First-principles data

PBEsol gives AlB2-type ZrB2 a DOS within ~0.2 eV of E_F of 0.103 states/eV per atom, a polycrystalline shear modulus in the Voigt-Reuss-Hill approximation of 242.7 GPa, a VRH Young's modulus of 550.5 GPa, an elastic stiffness constant C11 of 585.8 GPa, an elastic stiffness constant C12 of 58.06 GPa and an elastic stiffness constant C13 of 129.5 GPa. In experiments on it, the shear modulus is 220 GPa (ceramic), the Young's modulus is 503 GPa (297 K), the C11 is 568 GPa (hexagonal), the C12 is 57 GPa (hexagonal) and the C13 is 121 GPa (hexagonal). LDA predicts that HfCoGa (P-62m) (-1.5% biaxial strain in the (10-10) plane) has a DOS within ~0.2 eV of E_F of 0.680 states/eV per atom. r2SCAN+rVV10 predicts that InSc2P3 (P-6m2) (at 5 GPa) has a DOS within ~0.2 eV of E_F of 0.170 states/eV per atom. r2SCAN predicts that IrNa4O4 (I4/m) has a DOS within ~0.2 eV of E_F of 1.219 states/eV per atom, a spin polarisation near the Fermi level of 12.56 % and a maximum local spin moment of 0.351 μ_B. r2SCAN gives GePbC2 (R3m) a DOS within ~0.2 eV of E_F of 0.338 states/eV per atom and a mean Fermi velocity ⟨v_F⟩ of 4.990 10⁵ m/s. r2SCAN gives Sn2NiPt (P-3m1) a DOS within ~0.2 eV of E_F of 0.426 states/eV per atom and a mean Fermi velocity ⟨v_F⟩ of 8.547 10⁵ m/s. PBEsol gives Ti2ZnSn (Pmmm) a DOS within ~0.2 eV of E_F of 0.764 states/eV per atom, a mean Fermi velocity ⟨v_F⟩ of 3.233 10⁵ m/s, a polycrystalline shear modulus in the Voigt-Reuss-Hill approximation of 61.96 GPa, a VRH Young's modulus of 158.2 GPa, a Poisson's ratio from the Hill-averaged bulk and shear moduli of 0.277 and a longitudinal acoustic velocity (polycrystalline average) of 5.372 km/s. PBEsol gives Sn2Ti2CeSb (P4mm) a DOS within ~0.2 eV of E_F of 2.259 states/eV per atom, a spin polarisation near the Fermi level of 49.27 % and a maximum local spin moment of 0.793 μ_B. PBE gives Ta2Se5 (Cmmm) (remark: doubtful: the average over energy may be far from the value at the Fermi level itself, and can even change the other way) a DOS within ~0.2 eV of E_F of 0.604 states/eV per atom. PBEsol predicts that NiCoHfSi2 (I-4m2) has a DOS within ~0.2 eV of E_F of 0.705 states/eV per atom, a spin polarisation near the Fermi level of 5.27 %, a maximum local spin moment of 0.253 μ_B, a polarization-averaged intraband plasma energy of 4.523 eV, a bare in-plane plasma frequency ω_p,ab of 3.675 eV and an intraband plasma frequency ω_p (E ∥ c) of 5.861 eV. PBEsol+D3(BJ) gives GaAl2As2Bi (P3m1) (on the lattice of GaAl2As2Sb) a DOS within ~0.2 eV of E_F of 0.040 states/eV per atom. revPBE+SOC gives WPtSi (P-62m) (at 3 GPa) a DOS within ~0.2 eV of E_F of 0.520 states/eV per atom. PBEsol predicts that δ-NbN has a DOS within ~0.2 eV of E_F of 0.447 states/eV per atom and a mean Fermi velocity ⟨v_F⟩ of 8.802 10⁵ m/s. PBE predicts that Ni3Pd3CoMn (P-4m2) ((001) plane strained biaxially by +1%) has a DOS within ~0.2 eV of E_F of 0.994 states/eV per atom, a spin polarisation near the Fermi level of -68.03 % and a maximum local spin moment of 3.509 μ_B. r2SCAN gives NbTaCN (Pm) (-3% uniaxial deformation along [100]) a DOS within ~0.2 eV of E_F of 0.564 states/eV per atom, an E_strain of 5.495 meV/atom and a σ (uniaxial, tension positive) of -4.078 GPa. PBE gives Ti2NbN3 (Immm) (-2% biaxial strain in the (100) plane) a DOS within ~0.2 eV of E_F of 0.415 states/eV per atom, an E_strain of 14.72 meV/atom and an average in-plane stress (σ_xx + σ_yy)/2 (tensile > 0) of -11.65 GPa. optB88-vdW predicts that Pt2PdNiGe4 (Pm) (at 1.5 GPa) has a DOS within ~0.2 eV of E_F of 0.309 states/eV per atom. PBE gives ordered GaAs0.5Sb0.5 (R3m) (constrained to the In2AsSb lattice) (remark: doubtful) a DOS within ~0.2 eV of E_F of 0.083 states/eV per atom. PBE predicts that Ni6CoMn (P4/mmm) has a DOS within ~0.2 eV of E_F of 1.138 states/eV per atom, a spin polarisation near the Fermi level of -64.88 % and a maximum local spin moment of 3.284 μ_B. WC predicts that MoSi2-type AlAu2 (I4/mmm) has a DOS within ~0.2 eV of E_F of 0.239 states/eV per atom and a mean Fermi velocity ⟨v_F⟩ of 11.55 10⁵ m/s. TPSS gives WTaCN (Pmm2) ((001) plane strained biaxially by +2%) a DOS within ~0.2 eV of E_F of 0.067 states/eV per atom. r2SCAN gives orthorhombic CuSrO2 a DOS within ~0.2 eV of E_F of 0.166 states/eV per atom. revTPSS predicts that HfTiCN (R3m) (constrained to the TiTaCN lattice) has a DOS within ~0.2 eV of E_F of 0.279 states/eV per atom and a mean Fermi velocity ⟨v_F⟩ of 7.101 10⁵ m/s. LDA predicts that TiSeTe (P-6m2) has a DOS within ~0.2 eV of E_F of 0.623 states/eV per atom.